At the TM level, S substituting for O (site 1 of 2) in Ba3MoO6 [R-3] (1 in 24) (remark: doubtful: it includes the strain energy of another functional's geometry) shows a substitution energy of 2.31 eV.
At the DFT (r2SCAN) level, La4CoCl5 [C2/m] shows a lattice constant a of 17.50 Å, a lattice constant b of 4.462 Å and a lattice constant c of 8.562 Å.
At the DFT (PBEsol) level, a (11-20)-oriented In5N2As2Sb surface [No. 160] (thickness t = 8.0 Å) shows an electron affinity of 4.45 eV.
At the DFT (PBEsol) level, Ga replacing Si in BaUSi2O8 [No. 63] (1 out of 4) shows a lattice constant a of 5.636 Å, a lattice constant b of 16.96 Å, a lattice constant c of 7.736 Å, a mean distance from the doped site to its 4 nearest neighbours of 1.819 Å and a change in volume per atom of 2.941 %.